1. AsH₃ on alpha-cristobalite SiO₂(101) bearing 4.9 surface Si-CH₃ groups per nm², molecular adsorption, coverage 0.61 nm⁻²: r2SCAN+rVV10 surface deformation energy 0.00 eV, ΔE_def of the adsorbate 0.00 eV, interaction energy between the deformed adsorbate and the deformed surface -0.18 eV, non-local van der Waals contribution to the adsorption energy -0.12 eV, ΔZPE_ads 0.03 eV, maximum harmonic frequency of the adsorbate 2216 cm⁻¹